{"formula": "the reaction Al(Me-amd)(C2H5)2* → Al(Me-amd)(C2H5)* + C2H5* on Al-terminated NiAl(100)", "case": "Me-amd: N,N'-dimethylacetamidinate", "xc": "rev-vdW-DF2", "Al-C distance in the transition state (breaking bond) [Å]": 3.59, "magnitude of the transition state's imaginary frequency (rigid slab) [cm-1]": 66, "zero-point correction to the forward barrier [eV]": -0.04}
{"formula": "first transition state for cleavage of the Si–O bond in the SiO2 cluster model Si(OSiH3)(OH)2-OSiH3 by HF2⁻ in aqueous solution", "case": "4 further explicit waters, etchant at 1 mol/L, associative path; at this point: Si-F forms and H transfer", "xc": "ωB97M-V/SMD//B3LYP-D4", "Si-O Wiberg bond order (bond to the leaving group)": 0.63, "intrinsic atomic orbital charge on the central Si [e]": 1.89, "intrinsic atomic orbital charge on the leaving O [e]": -1.03, "Si-F Wiberg bond order (forming bond)": 0.26}